DFT results

PET-MAD-S 1.6 (machine-learned potential) predicts that Cd$_3$Se$_4$TeZn$_2$ in Cm has a G$_H$ of 19.26 GPa, a Hill-averaged Young's modulus of 51.07 GPa, a max. Γ phonon freq. (computed cell) of 208.4 cm-1, an enthalpy of mixing ΔH$_{mix}$ from the Cm end members Cd$_3$Zn$_2$Se$_5$ and Cd$_3$Zn$_2$Te$_5$ of 12.30 meV/atom, a VRH Poisson's ratio of 0.326 and an aggregate compressional wave velocity V$_P$ of 3.669 km/s. PBEsol predicts that a film, in (111) orientation, of intermetallic YbTl$_3$ (about 8 Å thick) has a work function φ of 3.7 eV. r2SCAN+SOC predicts that the neutral V$_\text{Zr}$ defect in zirconium tantalum aluminum carbide ZrTa$_3$Al$_2$C$_2$ in P3m1 (32-atom cell, from the pure elements) has a defect formation energy of 4.3 eV. mBEEF gives AcBiLi$_2$RbSb in C2/m (remark: doubtful: it includes the strain energy of another functional's geometry) an E$_f$ of -0.8 eV per atom.